Relaxed structures from a DFT study of the reaction In(CH3)2* → InCH3* + CH3* (decomposition of an adsorbed fragment; the group's CH3 moves to a surface In atom that is three or more bonds from its site, and its In atom bonds to a surface N atom that is two bonds from its site) at two bonded surface atoms (In-H and N-In(CH3)2) on otherwise clean InN(10-10)

They can include metastable forms and reference structures, such as a clean host or a free molecule. Learned potentials proposed many of the starting structures, and made any amorphous part.

A slab (C2H23In49N48), relaxed in r2SCAN+rVV10 with the first 48 atoms held:
122
Lattice="14.1508 0 0 0 11.4112 0 0 0 25" pbc="T T F"
H 0 5.147 6
H 3.538 5.147 6
H 7.075 5.147 6
H 10.613 5.147 6
H 0 10.852 6
H 3.538 10.852 6
H 7.075 10.852 6
H 10.613 10.852 6
H 0 2.487 6.701
H 3.538 2.487 6.701
H 7.075 2.487 6.701
H 10.613 2.487 6.701
H 0 8.193 6.701
H 3.538 8.193 6.701
H 7.075 8.193 6.701
H 10.613 8.193 6.701
In 0 0 7.658
In 3.538 0 7.658
In 7.075 0 7.658
In 10.613 0 7.658
N 0 2.165 7.658
N 3.538 2.165 7.658
N 7.075 2.165 7.658
N 10.613 2.165 7.658
In 0 5.706 7.658
In 3.538 5.706 7.658
In 7.075 5.706 7.658
In 10.613 5.706 7.658
N 0 7.87 7.658
N 3.538 7.87 7.658
N 7.075 7.87 7.658
N 10.613 7.87 7.658
In 1.769 2.853 8.68
In 5.307 2.853 8.68
In 8.844 2.853 8.68
In 12.382 2.853 8.68
N 1.769 5.018 8.68
N 5.307 5.018 8.68
N 8.844 5.018 8.68
N 12.382 5.018 8.68
In 1.769 8.558 8.68
In 5.307 8.558 8.68
In 8.844 8.558 8.68
In 12.382 8.558 8.68
N 1.769 10.723 8.68
N 5.307 10.723 8.68
N 8.844 10.723 8.68
N 12.382 10.723 8.68
N 1.784 2.14 10.711
N 5.305 2.123 10.692
N 8.831 2.141 10.708
N 12.382 2.133 10.706
In 1.766 5.651 10.734
In 5.307 5.667 10.719
In 8.847 5.651 10.734
In 12.38 5.653 10.742
N 1.77 7.831 10.705
N 5.305 7.843 10.704
N 8.847 7.83 10.699
N 12.38 7.834 10.705
In 1.769 11.371 10.735
In 5.307 11.36 10.736
In 8.845 11.372 10.734
In 12.381 11.362 10.737
In 0.007 2.843 11.697
In 3.568 2.828 11.734
In 7.046 2.83 11.727
In 10.607 2.843 11.697
N 3.55 4.989 11.748
N 7.064 4.989 11.746
In 10.61 8.55 11.702
In -0.001 8.551 11.696
In 3.535 8.559 11.694
In 7.083 8.562 11.684
N 0.002 4.998 11.775
N 10.609 4.999 11.778
N 0.001 10.705 11.764
N 3.535 10.71 11.769
N 7.079 10.713 11.765
N 10.612 10.704 11.766
N 7.078 7.801 13.749
N 0.002 2.117 13.784
N 10.609 2.115 13.783
N 3.582 2.157 13.803
N 7.031 2.157 13.789
In 3.523 5.629 13.816
In 7.083 5.644 13.814
N 0.003 7.818 13.783
N 3.543 7.794 13.782
N 10.602 7.819 13.79
In 0.004 5.662 13.893
In 10.6 5.663 13.898
In 3.537 11.406 13.881
In 7.079 11.409 13.876
In 10.61 11.369 13.883
In 14.149 11.371 13.88
In 1.784 2.982 14.546
In 8.824 2.984 14.536
In 12.38 2.999 14.544
In 1.778 8.709 14.533
In 5.319 8.721 14.491
In 12.379 8.7 14.545
In 8.825 8.705 14.552
N 1.783 5.012 14.834
N 5.309 4.997 14.824
N 8.818 5.012 14.835
N 12.379 5.02 14.829
N 1.773 10.727 14.814
N 5.309 10.726 14.792
N 8.837 10.727 14.819
N 12.381 10.721 14.821
In 5.31 2.803 14.954
H 5.378 2.383 16.644
H 7.768 6.732 16.65
In 5.27 5.703 16.829
H 6.672 8.118 16.981
C 6.912 7.08 17.235
H 2.732 5.028 17.377
C 3.618 5.01 18.014
H 3.822 3.983 18.319
H 7.159 7.056 18.297
H 3.464 5.625 18.899

A slab (C2H23In49N48), relaxed in r2SCAN+rVV10 with the first 48 atoms held:
122
Lattice="14.1508 0 0 0 11.4112 0 0 0 25" pbc="T T F"
H 0 5.147 6
H 3.538 5.147 6
H 7.075 5.147 6
H 10.613 5.147 6
H 0 10.852 6
H 3.538 10.852 6
H 7.075 10.852 6
H 10.613 10.852 6
H 0 2.487 6.701
H 3.538 2.487 6.701
H 7.075 2.487 6.701
H 10.613 2.487 6.701
H 0 8.193 6.701
H 3.538 8.193 6.701
H 7.075 8.193 6.701
H 10.613 8.193 6.701
In 0 0 7.658
In 3.538 0 7.658
In 7.075 0 7.658
In 10.613 0 7.658
N 0 2.165 7.658
N 3.538 2.165 7.658
N 7.075 2.165 7.658
N 10.613 2.165 7.658
In 0 5.706 7.658
In 3.538 5.706 7.658
In 7.075 5.706 7.658
In 10.613 5.706 7.658
N 0 7.87 7.658
N 3.538 7.87 7.658
N 7.075 7.87 7.658
N 10.613 7.87 7.658
In 1.769 2.853 8.68
In 5.307 2.853 8.68
In 8.844 2.853 8.68
In 12.382 2.853 8.68
N 1.769 5.018 8.68
N 5.307 5.018 8.68
N 8.844 5.018 8.68
N 12.382 5.018 8.68
In 1.769 8.558 8.68
In 5.307 8.558 8.68
In 8.844 8.558 8.68
In 12.382 8.558 8.68
N 1.769 10.723 8.68
N 5.307 10.723 8.68
N 8.844 10.723 8.68
N 12.382 10.723 8.68
N 1.786 2.139 10.71
N 5.3 2.12 10.687
N 8.831 2.138 10.709
N 12.392 2.135 10.706
In 1.773 5.661 10.737
In 5.301 5.667 10.718
In 8.834 5.68 10.717
In 12.391 5.659 10.738
N 1.786 7.839 10.705
N 5.31 7.836 10.699
N 8.825 7.85 10.71
N 12.378 7.835 10.709
In 1.774 11.365 10.736
In 5.298 11.354 10.732
In 8.837 11.363 10.732
In 12.393 11.36 10.733
In 0.02 2.848 11.697
In 3.569 2.811 11.75
In 7.034 2.812 11.716
In 10.613 2.84 11.666
N 3.553 4.972 11.746
In 0.014 8.545 11.696
In 3.565 8.567 11.739
In 7.042 8.569 11.742
In 10.602 8.556 11.69
N 0 5.005 11.791
N 7.08 4.973 11.752
N 10.59 4.998 11.77
N 0.002 10.702 11.765
N 3.533 10.72 11.766
N 7.075 10.72 11.758
N 10.616 10.71 11.752
N 0.014 2.122 13.786
N 3.599 2.129 13.815
N 6.994 2.148 13.789
N 10.637 2.139 13.767
In 3.526 5.665 13.8
In 7.016 5.682 13.769
In 10.656 5.691 13.824
N 3.561 7.813 13.767
N 7.073 7.819 13.789
N 10.594 7.835 13.797
N 14.149 7.82 13.788
In 0.022 5.67 13.915
In 0.018 11.37 13.88
In 3.57 11.357 13.897
In 7.009 11.363 13.875
In 10.63 11.375 13.855
In 8.811 2.836 14.49
In 1.814 2.973 14.549
In 12.412 3.012 14.542
In 1.804 8.698 14.522
In 12.387 8.718 14.539
In 8.808 8.769 14.513
N 1.802 5.005 14.843
N 8.825 4.951 14.831
N 5.303 10.609 14.77
N 1.776 10.718 14.816
N 12.385 10.739 14.817
N 8.838 10.792 14.788
N 5.31 4.991 14.854
N 12.366 5.034 14.854
In 5.289 2.83 15.007
In 5.295 8.556 14.973
C 8.796 5.4 16.238
H 8.697 6.497 16.308
H 5.39 2.244 16.635
In 5.215 6.27 16.617
H 7.95 4.977 16.799
H 9.712 5.142 16.782
H 5.254 4.115 18.302
C 5.142 5.182 18.487
H 4.182 5.37 18.969
H 5.934 5.532 19.148

A slab (C2H23In49N48), relaxed in r2SCAN+rVV10 with the first 48 atoms held:
122
Lattice="14.1508 0 0 0 11.4112 0 0 0 25" pbc="T T F"
H 0 5.147 6
H 3.538 5.147 6
H 7.075 5.147 6
H 10.613 5.147 6
H 0 10.852 6
H 3.538 10.852 6
H 7.075 10.852 6
H 10.613 10.852 6
H 0 2.487 6.701
H 3.538 2.487 6.701
H 7.075 2.487 6.701
H 10.613 2.487 6.701
H 0 8.193 6.701
H 3.538 8.193 6.701
H 7.075 8.193 6.701
H 10.613 8.193 6.701
In 0 0 7.658
In 3.538 0 7.658
In 7.075 0 7.658
In 10.613 0 7.658
N 0 2.165 7.658
N 3.538 2.165 7.658
N 7.075 2.165 7.658
N 10.613 2.165 7.658
In 0 5.706 7.658
In 3.538 5.706 7.658
In 7.075 5.706 7.658
In 10.613 5.706 7.658
N 0 7.87 7.658
N 3.538 7.87 7.658
N 7.075 7.87 7.658
N 10.613 7.87 7.658
In 1.769 2.853 8.68
In 5.307 2.853 8.68
In 8.844 2.853 8.68
In 12.382 2.853 8.68
N 1.769 5.018 8.68
N 5.307 5.018 8.68
N 8.844 5.018 8.68
N 12.382 5.018 8.68
In 1.769 8.558 8.68
In 5.307 8.558 8.68
In 8.844 8.558 8.68
In 12.382 8.558 8.68
N 1.769 10.723 8.68
N 5.307 10.723 8.68
N 8.844 10.723 8.68
N 12.382 10.723 8.68
N 1.784 2.138 10.71
N 5.312 2.12 10.687
N 8.828 2.138 10.71
N 12.371 2.135 10.706
In 1.779 5.68 10.718
In 5.31 5.667 10.718
In 8.841 5.662 10.735
In 12.372 5.659 10.738
N 1.789 7.85 10.71
N 5.303 7.836 10.7
N 8.827 7.839 10.705
N 12.386 7.835 10.709
In 1.777 11.364 10.732
In 5.314 11.354 10.733
In 8.839 11.365 10.736
In 12.371 11.36 10.733
In 0 2.84 11.666
In 3.58 2.813 11.719
In 7.044 2.809 11.749
In 10.593 2.848 11.697
N 7.062 4.969 11.74
In 10.599 8.545 11.697
In 0.011 8.557 11.69
In 3.571 8.57 11.743
In 7.048 8.568 11.738
N 0.023 4.998 11.769
N 3.532 4.974 11.754
N 10.613 5.005 11.791
N 3.538 10.721 11.759
N 7.079 10.721 11.766
N 10.612 10.702 11.766
N 14.148 10.71 11.752
N 3.62 2.149 13.793
N 7.015 2.127 13.814
N 10.598 2.123 13.786
N 14.127 2.14 13.767
In 3.598 5.684 13.772
In 7.091 5.663 13.789
In 14.107 5.691 13.822
N 0.019 7.836 13.796
N 3.54 7.821 13.792
N 7.052 7.812 13.766
N 10.615 7.82 13.788
In 10.591 5.67 13.916
In 3.605 11.365 13.876
In 7.042 11.356 13.899
In 10.594 11.371 13.881
In 14.134 11.376 13.855
In 1.802 2.839 14.491
In 8.798 2.973 14.55
In 12.352 3.012 14.541
In 8.809 8.697 14.522
In 12.377 8.718 14.538
In 1.804 8.77 14.514
N 1.786 4.954 14.831
N 5.307 4.993 14.845
N 8.809 5.006 14.844
N 5.31 10.608 14.773
N 8.837 10.717 14.818
N 12.379 10.74 14.816
N 1.775 10.794 14.788
N 12.398 5.034 14.853
In 5.327 2.834 15.01
In 5.317 8.555 14.974
C 1.808 5.409 16.236
H 1.901 6.507 16.3
H 5.245 2.267 16.646
In 5.471 6.265 16.611
H 2.656 4.993 16.799
H 0.892 5.148 16.777
H 6.58 4.426 18.257
C 5.734 5.097 18.413
H 4.845 4.49 18.591
H 5.922 5.735 19.274

A slab (C2H23In49N48), relaxed in r2SCAN+rVV10 with the first 48 atoms held:
122
Lattice="14.1508 0 0 0 11.4112 0 0 0 25" pbc="T T F"
H 0 5.147 6
H 3.538 5.147 6
H 7.075 5.147 6
H 10.613 5.147 6
H 0 10.852 6
H 3.538 10.852 6
H 7.075 10.852 6
H 10.613 10.852 6
H 0 2.487 6.701
H 3.538 2.487 6.701
H 7.075 2.487 6.701
H 10.613 2.487 6.701
H 0 8.193 6.701
H 3.538 8.193 6.701
H 7.075 8.193 6.701
H 10.613 8.193 6.701
In 0 0 7.658
In 3.538 0 7.658
In 7.075 0 7.658
In 10.613 0 7.658
N 0 2.165 7.658
N 3.538 2.165 7.658
N 7.075 2.165 7.658
N 10.613 2.165 7.658
In 0 5.706 7.658
In 3.538 5.706 7.658
In 7.075 5.706 7.658
In 10.613 5.706 7.658
N 0 7.87 7.658
N 3.538 7.87 7.658
N 7.075 7.87 7.658
N 10.613 7.87 7.658
In 1.769 2.853 8.68
In 5.307 2.853 8.68
In 8.844 2.853 8.68
In 12.382 2.853 8.68
N 1.769 5.018 8.68
N 5.307 5.018 8.68
N 8.844 5.018 8.68
N 12.382 5.018 8.68
In 1.769 8.558 8.68
In 5.307 8.558 8.68
In 8.844 8.558 8.68
In 12.382 8.558 8.68
N 1.769 10.723 8.68
N 5.307 10.723 8.68
N 8.844 10.723 8.68
N 12.382 10.723 8.68
N 1.77 2.132 10.7
N 5.28 2.135 10.699
N 8.866 2.134 10.703
N 12.387 2.141 10.709
In 1.775 5.663 10.74
In 5.272 5.67 10.707
In 8.881 5.67 10.71
N 1.772 7.834 10.708
N 5.3 7.84 10.71
N 8.848 7.843 10.708
N 12.381 7.826 10.71
In 1.766 11.361 10.736
In 5.288 11.368 10.729
In 8.863 11.366 10.73
In 12.385 11.367 10.736
In 12.373 5.648 10.755
In 0.015 2.827 11.725
In 3.516 2.835 11.724
In 7.07 2.801 11.658
In 10.628 2.849 11.714
N 7.073 4.96 11.65
In 0 8.548 11.71
In 3.532 8.55 11.719
In 10.62 8.547 11.717
In 7.075 8.594 11.669
N 7.075 10.736 11.749
N 0.016 4.99 11.788
N 3.544 5.002 11.839
N 0 10.703 11.774
N 3.533 10.704 11.78
N 10.619 10.704 11.779
N 10.592 5.011 11.851
In 7.078 5.725 13.61
N 0.012 2.148 13.803
N 7.074 2.132 13.751
N 10.623 2.142 13.811
N 3.525 2.169 13.812
N 0.015 7.807 13.806
N 3.543 7.808 13.826
N 10.597 7.819 13.819
N 7.074 7.854 13.754
In 3.611 5.666 13.908
In 14.115 5.655 13.852
In 3.538 11.405 13.877
In 7.075 11.382 13.859
In 10.625 11.383 13.886
In 14.141 11.393 13.878
In 10.582 5.678 13.977
In 8.835 2.951 14.548
In 5.318 2.942 14.577
In 12.401 2.989 14.62
In 1.769 8.746 14.571
In 5.307 8.738 14.565
In 8.838 8.744 14.559
In 12.389 8.698 14.58
N 12.385 10.726 14.83
N 1.769 10.774 14.839
N 5.31 10.762 14.822
N 8.84 10.766 14.826
In 1.759 2.785 14.867
N 1.791 4.988 14.913
N 5.455 5.02 14.899
N 8.687 5.016 14.901
N 12.376 5.029 14.89
C 1.75 5.526 16.295
H 1.777 6.63 16.312
In 7.081 5.098 16.539
H 0.833 5.237 16.82
H 2.606 5.193 16.894
H 7.103 7.804 16.955
H 7.052 3.425 17.089
C 7.069 6.952 17.639
H 6.165 7.033 18.242
H 7.935 7.01 18.299

A slab (C2H23In49N48), relaxed in r2SCAN+rVV10 with the first 48 atoms held:
122
Lattice="14.1508 0 0 0 11.4112 0 0 0 25" pbc="T T F"
H 0 5.147 6
H 3.538 5.147 6
H 7.075 5.147 6
H 10.613 5.147 6
H 0 10.852 6
H 3.538 10.852 6
H 7.075 10.852 6
H 10.613 10.852 6
H 0 2.487 6.701
H 3.538 2.487 6.701
H 7.075 2.487 6.701
H 10.613 2.487 6.701
H 0 8.193 6.701
H 3.538 8.193 6.701
H 7.075 8.193 6.701
H 10.613 8.193 6.701
In 0 0 7.658
In 3.538 0 7.658
In 7.075 0 7.658
In 10.613 0 7.658
N 0 2.165 7.658
N 3.538 2.165 7.658
N 7.075 2.165 7.658
N 10.613 2.165 7.658
In 0 5.706 7.658
In 3.538 5.706 7.658
In 7.075 5.706 7.658
In 10.613 5.706 7.658
N 0 7.87 7.658
N 3.538 7.87 7.658
N 7.075 7.87 7.658
N 10.613 7.87 7.658
In 1.769 2.853 8.68
In 5.307 2.853 8.68
In 8.844 2.853 8.68
In 12.382 2.853 8.68
N 1.769 5.018 8.68
N 5.307 5.018 8.68
N 8.844 5.018 8.68
N 12.382 5.018 8.68
In 1.769 8.558 8.68
In 5.307 8.558 8.68
In 8.844 8.558 8.68
In 12.382 8.558 8.68
N 1.769 10.723 8.68
N 5.307 10.723 8.68
N 8.844 10.723 8.68
N 12.382 10.723 8.68
N 1.77 2.131 10.698
N 5.278 2.136 10.699
N 8.865 2.134 10.703
N 12.389 2.143 10.71
In 1.775 5.662 10.74
In 5.271 5.669 10.707
In 8.881 5.67 10.71
N 1.772 7.835 10.708
N 5.3 7.84 10.708
N 8.848 7.842 10.708
N 12.381 7.825 10.709
In 1.766 11.361 10.736
In 5.288 11.369 10.729
In 8.863 11.366 10.73
In 12.386 11.369 10.737
In 12.374 5.647 10.756
N 7.073 4.959 11.648
In 0.02 2.826 11.731
In 3.512 2.834 11.73
In 7.069 2.799 11.659
In 10.628 2.848 11.714
In -0.001 8.549 11.709
In 10.619 8.547 11.716
In 3.533 8.55 11.717
In 7.074 8.594 11.668
N 7.075 10.737 11.748
N 0.016 4.99 11.785
N 3.544 5.002 11.836
N 10.592 5.01 11.849
N 0 10.703 11.775
N 3.533 10.704 11.781
N 10.619 10.704 11.778
In 7.077 5.723 13.608
N 7.072 2.132 13.752
N 10.62 2.142 13.813
N 0.024 2.152 13.806
N 3.515 2.173 13.812
N 0.012 7.803 13.802
N 3.545 7.804 13.822
N 10.599 7.818 13.817
N 7.072 7.852 13.75
In 14.118 5.649 13.851
In 3.607 5.659 13.907
In 3.536 11.409 13.879
In 7.075 11.381 13.86
In 10.624 11.382 13.887
In 14.144 11.398 13.88
In 10.582 5.676 13.975
In 8.833 2.953 14.549
In 5.31 2.939 14.575
In 12.406 2.986 14.611
In 1.769 8.739 14.56
In 5.305 8.737 14.561
In 8.838 8.739 14.557
In 12.391 8.7 14.575
N 12.386 10.727 14.828
N 1.77 10.763 14.834
N 5.308 10.76 14.82
N 8.839 10.761 14.825
In 1.76 2.774 14.929
N 1.789 4.994 14.911
N 5.455 5.017 14.897
N 8.686 5.019 14.899
N 12.375 5.025 14.885
C 1.748 5.549 16.286
H 1.776 6.655 16.295
In 7.078 5.111 16.537
H 0.83 5.266 16.813
H 2.601 5.221 16.891
H 7.109 7.826 16.909
H 7.061 3.45 17.116
C 7.056 6.985 17.604
H 6.138 7.082 18.185
H 7.906 7.051 18.284
